formula	space group	system	method	Li–P nearest-neighbour bond length for charge 0 [Å]	Li off-site displacement, q = 0 [Å]	Li–P nearest-neighbour bond length for charge -1 [Å]	Li off-site displacement, q = -1 [Å]	Li–P nearest-neighbour bond length for charge -2 [Å]	Li off-site displacement, q = -2 [Å]
Ga3AlP4	P-43m, cubic	Li on the Ga site (Li_Ga), ordered alloy	HSE	2.35	0.05	2.35	0.02	2.36	0.01